DD-PBE0 on HSE06 geometries run on wurtzite ZnO (P63mc), sulfur–nitrogen complex (S_O–N_O), charge +2, spin 1/2, about C1 symmetry, nucleus: Zn with 3 O at 1.91 to 1.95 Å and 1 S at 2.38 Å, 3.3 Å from the atom with the most spin finished: quadrupole coupling eQVzz/h of ⁶⁷Zn = 35.8 MHz, net spin on the atom (in its Voronoi cell) = 0.023 electrons